{"formula": "wurtzite GaN", "sg": "P63mc", "case": "interstitial Mo, charge +1, spin 1/2, about C3v symmetry, nucleus: Ga with 4 N at 1.93 to 1.96 Å, 3.85 Å from the atom with the most spin, mean of 3 alike", "xc": "HSE06", "remark": "the isotropic part lacks core polarization", "⁶⁹Ga A-tensor eigenvalue of least magnitude [MHz]": 18.8, "middle principal value of A(⁶⁹Ga) by magnitude [MHz]": 19.4, "gallium-69 hyperfine parameter along the principal axis of strongest coupling [MHz]": 22.4}